{"formula": "TiZn", "sg": "P4/mmm", "xc": "PBEsol+DMFT", "long-time d-shell moment in the paramagnet (maximum over sites) [μ_B]": 0.447, "largest instantaneous d-electron local moment [μ_B]": 1.770, "quasiparticle mass enhancement": 1.488}